Calculations on monoclinic BeB₂O₄ in #11 with derived from r2SCAN and from AFQMC on cohesion (with the RPA's size correction) yield a cohesive energy per volume by AFQMC of 0.914 eV/Å³.